At the r2SCAN+rVV10 level, a shorted capacitor of polar (Pca21) ZrO2 (001) between Ti-ended TiN(111) electrodes (8 cation planes thick, rock-salt TiN strained to fit the film, abrupt single-domain model, polarization counted from cubic fluorite, with 1/2 H added for each outermost cation at its top interface, polarized away from the top interface, at the interface that the polarization points away from) (remark: not checked against measurements) shows an areal density of contacts between zirconium in the film and titanium in the electrode of 22.5 per nm², a shortest distance from a film zirconium atom to an electrode titanium atom of 2.81 Å and an average Zr–Ti contact length (Zr in the film, Ti in the electrode) of 3.39 Å.